Calculated properties

With PBEsol, we obtain for MoSe4Te4W3 (Pmm2) a calculated E_g of 0.69 eV.
Calculations on Cd6S5Se (P3m1) with TASK yield a calculated E_g of 2.32 eV.
Calculations on S (P3121) ((11-20) biaxial strain, ε_∥ = +2.4%, ε_⊥ = 0) with PBE+D3(BJ) yield a calculated E_g of 1.66 eV. In the lab, unstrained S (Fddd) shows a band gap of 2.6 eV (300 K).
Calculations on NbO4Tl (Cmmm) with GW (G0W0@LDA) (remark: doubtful: the step to a band edge, which was taken from another method's bands, may not hold here) yield a calculated E_g of 2.27 eV.
Calculations on Cu3InO2 (R-3m) ((0001) biaxial strain, ε_∥ = +3.6%, ε_⊥ = 0) with PBEsol yield a calculated E_g of 0.00 eV.
With GW (G0W0@PBEsol), we obtain for ordered Zr0.5Hf0.5O2 (P-4m2) a calculated E_g of 6.02 eV.
With HSE06@PBE, we obtain for MgO3Sn (Pm-3m) a calculated E_g of 2.55 eV. As measured, MgO3Sn (phase not stated) has an optical gap of 3.38 eV (film, direct allowed, spray-deposited from 1:1 Mg:Sn solution, annealed at 500 C, Tauc plot).
Calculations on ReSe6SnW (Cm) with LDA yield a calculated E_g of 0.00 eV.